Computed values

Q: What does r2SCAN+rVV10 give for the etch step CH3Cl(g) → CH3 (on 3 Cu) + Cl (on 3 Cu) (CH3Cl breaking its C-Cl bond) on bare Cu(111) (0.88 nm² cell)?
A: The r(Cl-C) at the TS, bond broken is 2.32 Å and the lower-bound estimate of the imaginary harmonic frequency at the transition state is 376 1/cm.